First-principles data

butane adsorbed on α-cristobalite SiO2(101) with 4.9 single silanols per nm², coverage 0.61 per nm², intact by r²SCAN+rVV10 => E_def,surf 0.01 eV, ΔE_def of the adsorbate 0.00 eV, E_int between the deformed adsorbate and surface -0.38 eV, nonlocal dispersion component of E_ads -0.25 eV